* Ga3AlN4 (space group Cm): PBEsol mh* (harmonic average over directions) 0.495 m_e
* In2O3 (space group Pbcn), -1.5% biaxial strain in the (100) plane, other dimensions held: PBE (remark: doubtful) mh* (harmonic average over directions) 2.144 m_e, elastic strain energy 7.275 meV/atom
* ZnPtO3 (space group Cmcm): r2SCAN (remark: doubtful) mh* (harmonic average over directions) 1.444 m_e
* Al3AsSb2 (space group P3m1), -3% equibiaxial strain in (10-10): PBE (remark: doubtful: the gap is so narrow that the bands may be inverted) mh* (harmonic average over directions) 0.198 m_e
* scandium niobate (space group Cmmm): PBEsol mh* (harmonic average over directions) 2.066 m_e, Voigt–Reuss–Hill shear modulus 92.21 GPa, Hill-averaged Young's modulus 239.6 GPa
* BeBrCl (space group Ima2), under uniaxial strain of -1% in the [001] direction: PBE+D3(BJ) (remark: doubtful) mh* (harmonic average over directions) 3.287 m_e
* Ga2AlSbAs2 (space group Imm2): PBEsol+D3 (remark: doubtful: the gap is so narrow that the bands may be inverted) mh* (harmonic average over directions) 0.051 m_e
* Na2TaNbO6 (space group P4/mmm), -4.5% biaxial strain in the (001) plane, other dimensions held: PBEsol (remark: doubtful) mh* (harmonic average over directions) 1.545 m_e
* cadmium zirconate (space group R3c): PBE mh* (harmonic average over directions) 2.316 m_e
* indium niobate (space group Cmmm), +1% equibiaxial strain in (001): PBEsol mh* (harmonic average over directions) 1.957 m_e, elastic strain energy 2.086 meV/atom, avg. in-plane stress (+ = tension) 3.043 GPa
* HfTiSi2O8 (space group I-4m2), -1.2% equibiaxial strain in (001): PBE mh* (harmonic average over directions) 1.978 m_e, avg. in-plane stress (+ = tension) -4.547 GPa
* sulfur (space group P3221), +0.75% equibiaxial strain in (0001): rev-vdW-DF2 mh* (harmonic average over directions) 1.567 m_e, elastic strain energy 0.094 meV/atom, avg. in-plane stress (+ = tension) 0.180 GPa
* PbSrTi2O6 (space group Amm2): r2SCAN (remark: doubtful) mh* (harmonic average over directions) 0.992 m_e
* In5AlP6 (space group Pm), +2% equibiaxial strain in (001): PBE mh* (harmonic average over directions) 0.155 m_e, elastic strain energy 8.268 meV/atom, avg. in-plane stress (+ = tension) 2.544 GPa
* Ga2InP3 (space group P3m1), -2.25% biaxial strain in the (0001) plane: PBEsol mh* (harmonic average over directions) 0.220 m_e
* GeSi2N4 (space group Pm), +2.4% equibiaxial strain in (001), other strain components zero: GFN1-xTB (tight binding) mh* (harmonic average over directions) 1.955 m_e, elastic strain energy 15.25 meV/atom, avg. in-plane stress (+ = tension) 8.330 GPa
* GeSiN2O (space group Cm), under uniaxial strain of -1.5% in the [100] direction: LDA (remark: doubtful) mh* (harmonic average over directions) 3.040 m_e
* Ga4Al2SbPAs4 (space group C2), +2% equibiaxial strain in (001), other strain components zero: PBEsol mh* (harmonic average over directions) 0.083 m_e, elastic strain energy 8.284 meV/atom, avg. in-plane stress (+ = tension) 2.852 GPa
* Sn3GeSe4 (space group Pm), -0.5% biaxial strain in the (001) plane: rev-vdW-DF2 mh* (harmonic average over directions) 0.224 m_e, elastic strain energy 0.413 meV/atom, avg. in-plane stress (+ = tension) -0.434 GPa
* Mg4HfSnSi2N8 (space group P1): PBE (remark: doubtful) mh* (harmonic average over directions) 2.534 m_e
* AlB3N3As (space group Pmm2): PBE+D3(BJ) (remark: doubtful) mh* (harmonic average over directions) 0.392 m_e
* MgHf2O5 (space group Cmcm), P = 5 GPa: PBEsol (remark: doubtful) mh* (harmonic average over directions) 1.003 m_e
* Al8Te3Se3S2 (space group P3m1): vdW-DF-cx mh* (harmonic average over directions) 0.327 m_e
* Sn3SiO8 (space group R-3), under uniaxial strain of +1% in the [11-20] direction: r2SCAN (remark: doubtful) mh* (harmonic average over directions) 2.163 m_e
* KBiO2 (space group R-3m): PBEsol mh* (harmonic average over directions) 2.270 m_e
* Al3As2Sb (space group Imm2): r2SCAN (remark: doubtful) mh* (harmonic average over directions) 0.250 m_e
* CaMgCd2Cl8 (space group P2/m), +3.38% shear strain between [010] and [100]: PBE+D3(BJ) (remark: doubtful) mh* (harmonic average over directions) 1.633 m_e
* polar orthorhombic hafnium oxide (space group Pca21), P = 5 GPa: PBEsol mh* (harmonic average over directions) 1.987 m_e
* aluminum niobate (space group Cmmm): rSCAN mh* (harmonic average over directions) 1.679 m_e
* SnZnO2 (space group P4mm): SCAN mh* (harmonic average over directions) 1.019 m_e
* SnSiO4 (space group P21), under uniaxial strain of +3.6% in the [100] direction: r2SCAN mh* (harmonic average over directions) 4.505 m_e, elastic strain energy 1.215 meV/atom, uniaxial stress σ (positive in tension) 1.113 GPa
* WSeO6 (space group Fm-3m): PBEsol (remark: doubtful) mh* (harmonic average over directions) 1.541 m_e